{"formula": "FeMnCuS₄ (100) surface", "sg": "P4₁22", "case": "Cu₂MnFeS₄ termination above 2 S and 2 Fe", "xc": "r2SCAN meta-GGA", "E_vac − EF [eV]": 5.65}
{"formula": "Pd₄TiHf₂As₄ (10-1) surface", "sg": "Pm", "case": "As termination above Pd", "xc": "r2SCAN meta-GGA", "E_vac − EF [eV]": 4.82}
{"formula": "B2 CoSc (100) surface", "case": "half a layer of Co termination above Sc", "xc": "r2SCAN meta-GGA", "E_vac − EF [eV]": 3.94}
{"formula": "CuCo₃P₄O₁₆ (10-1) surface", "sg": "Pm", "case": "2 O termination above O and Co", "xc": "r2SCAN meta-GGA", "E_vac − EF [eV]": 8.18}
{"formula": "La2Te", "sg": "I4/mmm", "case": "(103) surface, ending in La over Te", "xc": "r2SCAN+rVV10", "E_vac − EF [eV]": 3.16}
{"formula": "Y4IrIn", "sg": "F-43m", "case": "(100) surface, ending in 2 In over Y", "xc": "r2SCAN meta-GGA", "E_vac − EF [eV]": 3.69}
{"formula": "epsilon-SnCu₃ (010) surface", "sg": "Pmmn", "case": "half a layer of CuSn termination above 2 Cu", "xc": "r2SCAN meta-GGA", "E_vac − EF [eV]": 4.43}
{"formula": "NbHf₃O (100) surface", "sg": "Pm-3m", "case": "HfNb termination above Hf₂O", "xc": "r2SCAN meta-GGA", "E_vac − EF [eV]": 4.33}